Rh4GaLiO8 (space group F-43m, no. 216), calculated at 300 K by r2SCAN → frequency below which phonons contribute 50% of κ_L in 100 nm grains 106 1/cm, frequency below which phonons contribute 90% of κ_L in 100 nm grains 232 1/cm